We ran ωB97M-V//PBE0-D3(BJ) on the gas-phase reaction Ti(NMe2)3(OCH2CF3) → Ti(NMe2)3 + OCH2CF3 (remark: not checked against measurements; unsure, as CCSD(T) disagrees) and found that its enthalpy of bond dissociation at 298 K is 441.8 kJ/mol, its reaction Gibbs energy, ΔrG, at T = 298 K and p = 1 bar is 385 kJ/mol, its reaction Gibbs energy, ΔrG, at T = 500 K and p = 1 bar is 344 kJ/mol and its reaction Gibbs energy, ΔrG, at T = 700 K and p = 1 bar is 302 kJ/mol.
We ran PBE0-D3(BJ) on the gas-phase reaction WOBr4 → WBr4 + O (remark: not checked against measurements) and found that its enthalpy of bond dissociation at 298 K is 551.4 kJ/mol and its ΔS of reaction at T = 298 K and p = 1 bar is 147 J/(mol K).
We ran r2SCAN-D4//PBE0-D3(BJ) on the gas-phase reaction AlMe(OH)2 → AlMe(OH) + OH (remark: not checked against measurements) and found that its enthalpy of bond dissociation at 298 K is 520.2 kJ/mol.
When the gas-phase reaction Zr(SMe)4 → Zr(SMe)3 + SMe is calculated with ωB97M(2)//PBE0-D3(BJ) (remark: not checked against measurements), the enthalpy of bond dissociation at 298 K is 359.3 kJ/mol.
We ran ωB97M-V//PBE0-D3(BJ) on the gas-phase reaction InH2(NCO) → InH2 + NCO (remark: not checked against measurements) and found that its enthalpy of bond dissociation at 298 K is 395.2 kJ/mol, its reaction Gibbs energy, ΔrG, at T = 298 K and p = 1 bar is 352 kJ/mol, its reaction Gibbs energy, ΔrG, at T = 500 K and p = 1 bar is 322 kJ/mol and its reaction Gibbs energy, ΔrG, at T = 700 K and p = 1 bar is 292 kJ/mol.
We ran ωB97M(2)//PBE0-D3(BJ) on the gas-phase reaction ZrCl3(OtBu) → ZrCl2(OtBu) + Cl (remark: not checked against measurements) and found that its enthalpy of bond dissociation at 298 K is 485.7 kJ/mol.
We ran CCSD(T)//PBE0-D3(BJ) on the gas-phase reaction Si(NMe2)3(OiPr) → Si(NMe2)2(OiPr) + NMe2 (remark: not checked against measurements) and found that its enthalpy of bond dissociation at 298 K is 423.4 kJ/mol.
When the gas-phase reaction GeEtCl3 → GeCl3 + Et is calculated with ωB97M-V//PBE0-D3(BJ), the enthalpy of bond dissociation at 298 K is 316.4 kJ/mol, the reaction Gibbs energy, ΔrG, at T = 298 K and p = 1 bar is 260 kJ/mol, the reaction Gibbs energy, ΔrG, at T = 500 K and p = 1 bar is 221 kJ/mol and the reaction Gibbs energy, ΔrG, at T = 700 K and p = 1 bar is 182 kJ/mol.
When the gas-phase reaction MoO2Cl2(NMe3) → MoO2Cl2 + NMe3 is calculated with ωB97M-V//PBE0-D3(BJ) (remark: this method missed its lab check), the enthalpy of bond dissociation at 298 K is 85.2 kJ/mol, the reaction Gibbs energy, ΔrG, at T = 298 K and p = 1 bar is 32 kJ/mol, the reaction Gibbs energy, ΔrG, at T = 500 K and p = 1 bar is -4 kJ/mol and the reaction Gibbs energy, ΔrG, at T = 700 K and p = 1 bar is -40 kJ/mol.
We ran ωB97M-V//PBE0-D3(BJ) on the gas-phase reaction SiH3(SiCl3) → SiH3 + SiCl3 and found that its enthalpy of bond dissociation at 298 K is 328.2 kJ/mol, its reaction Gibbs energy, ΔrG, at T = 298 K and p = 1 bar is 279 kJ/mol, its reaction Gibbs energy, ΔrG, at T = 500 K and p = 1 bar is 245 kJ/mol and its reaction Gibbs energy, ΔrG, at T = 700 K and p = 1 bar is 212 kJ/mol.
When the gas-phase reaction SiH2(NCMe) → SiH2 + MeCN (NCMe: acetonitrile) is calculated with ωB97M-V//PBE0-D3(BJ) (remark: not checked against measurements), the enthalpy of bond dissociation at 298 K is 83.4 kJ/mol, the reaction Gibbs energy, ΔrG, at T = 298 K and p = 1 bar is 45 kJ/mol, the reaction Gibbs energy, ΔrG, at T = 500 K and p = 1 bar is 18 kJ/mol and the reaction Gibbs energy, ΔrG, at T = 700 K and p = 1 bar is -9 kJ/mol.
We ran ωB97M-V//PBE0-D3(BJ) on the gas-phase reaction PMe2(CF3) → PMe2 + CF3 and found that its enthalpy of bond dissociation at 298 K is 327.9 kJ/mol, its reaction Gibbs energy, ΔrG, at T = 298 K and p = 1 bar is 273 kJ/mol, its reaction Gibbs energy, ΔrG, at T = 500 K and p = 1 bar is 235 kJ/mol and its reaction Gibbs energy, ΔrG, at T = 700 K and p = 1 bar is 199 kJ/mol.